When Si incorporated on the Al sublattice complexed with Ga incorporated on the Al sublattice in aluminium nitride (charge -1, atom: N with 1 Si at 1.68 Å, 2 Al at 1.88 Å and 1 Ga at 2.18 Å, 1.7 Å from the defect) is calculated with PBEsol ΔSCF on r2SCAN geometries (remark: such values missed their lab check), the core-level N 1s binding-energy shift (relative to the perfect crystal) is -0.92 eV.
When an N atom (in Cl3H2NW; bonded to 2 H and W) of the adsorbed product of the step O-WCl4* + NH3 → O-WCl3(NH2)* + HCl (earlier: WCl5 binds at O-H and loses Cl as HCl) on OH-terminated α-cristobalite SiO2(101) bearing 4.9 single Si–OH groups per square nanometer (coverage 0.61 per nm²) is calculated with r2SCAN ΔSCF on r2SCAN+rVV10 geometries (remark: not checked against measurements; the product may have lower forms), the core-level N 1s binding-energy shift (relative to N bonded to 3 H in gaseous NH3) is -1.14 eV, the initial-state part of the N 1s shift (relative to N bonded to 3 H in gaseous NH3) is 1.56 eV and the final-state (screening) part of the N 1s shift (relative to N bonded to 3 H in gaseous NH3) is -2.70 eV.
We ran r2SCAN ΔSCF on a Si-on-N antisite complexed with Mg incorporated on the Si sublattice in β-trisilicon tetranitride (charge +1, on the N site with 3 Si at 1.73 Å, atom: N with 3 Si at 1.75 to 1.88 Å and 1 Mg at 2.20 Å, 1.9 Å from the defect) (remark: such values missed their lab check) and found that its core-level N 1s binding-energy shift (relative to the same site in the perfect crystal) is 0.32 eV, its core-level N 1s binding-energy shift (relative to the mean over N's sites in the perfect crystal) is 0.42 eV, its initial-state part of the N 1s shift (relative to the same site in the perfect crystal) is 0.64 eV and its final-state (screening) part of the N 1s shift (relative to the same site in the perfect crystal) is -0.32 eV.